| Formula | Symmetry | Theory | Enthalpy of formation [eV/atom] |
|---|---|---|---|
| Ca₂O₁₂Zr₅ | P-1, #2 | DFT-PBE | -3.34 |
| K₆Te₄Ti | Pmn2₁, #31 | DFT-r2SCAN | -1.07 |
| CdHg₂Te₃ | R3m, #160 | r2SCAN+rVV10 | -0.27 |
| NOsPU | P4/nmm, #129 | DFT-r2SCAN | -1.14 |